formula & symmetry & method & remark & energy of formation [eV per atom] & measured \\
\hline
monoclinic Sn$_{5}$CdO$_{6}$ & Cm, #8 & PBE+D3(BJ) & doubtful: it includes the strain energy of another functional's geometry & -1.2 & - \\
ScGa3O6 & P-3m1 & r2SCAN+rVV10 & doubtful: it includes the strain energy of another functional's geometry & -2.6 & - \\
Li8WO6 & R-3 & LDA & - & -2.1 & - \\
Cd2Zn2Se3Te & Pm & PET-OMAD-S (machine-learned potential) & - & -0.5 & - \\
orthorhombic Ni$_{2}$GeSi & Pmc2$_{1}$, #26 & r2SCAN & - & -0.3 & - \\
tetragonal Sr$_{2}$ZrHfO$_{6}$ & I4/m, #87 & vdW-DF-C09 & doubtful: it includes the strain energy of another functional's geometry & -3.7 & - \\
orthorhombic Fe$_{2}$Co$_{3}$PdNi$_{2}$ & Pmm2, #25 & PBE & - & 0.0 & - \\
orthorhombic Hf$_{3}$ZrO$_{8}$ & Pmm2, #25 & PBE & doubtful: it includes the strain energy of another functional's geometry & -3.5 & - \\
CdHg5Se6 & P1 & PBEsol & - & -0.2 & - \\
tetragonal RuSi & P4/nmm, #129 & PBE & - & -0.5 & RuSi (phase not stated): formation enthalpy -67 kJ/mol (298 K) \\
rhombohedral GeCr$_{2}$SiTe$_{6}$ & R3, #146 & rVV10 & - & -0.1 & - \\
tetragonal SmCa & P4/mmm, #123 & PET-OMat-S (machine-learned potential) & - & 0.1 & - \\
hexagonal WSi$_{2}$ & - & PBEsol & - & -0.4 & WSi2 (MoSi2-type, C11b, I4/mmm): formation enthalpy -0.318 eV/atom (298 K) \\
orthorhombic PdAg$_{5}$Sn$_{2}$ & Pmm2, #25 & MACE-MPA-0 (machine-learned potential) & - & -0.1 & - \\
orthorhombic Ti$_{2}$CSi & Pmmn, #59 & r2SCAN & - & -0.7 & - \\
cubic NbRu$_{2}$Al & Fm$\bar{3}$m, #225 & optB88-vdW & - & -0.6 & - \\